{"formula": "Al₃CuNiRh", "sg": "Amm2", "xc": "GGA-PBEsol", "longitudinal wave speed cL in a polycrystal [km/s]": 5.913, "shear sound speed (polycrystalline) [km/s]": 2.966, "Debye temperature from elastic wave velocities [K]": 421.1}